At the r2SCAN+U level, BaU4O10 (space group I4/mmm) shows a mean atoms-in-molecules (AIM) basin volume for Ba of 22.8 Å³, a mean atoms-in-molecules (AIM) basin volume for U of 15.5 Å³ and a mean atoms-in-molecules (AIM) basin volume for O of 12.6 Å³.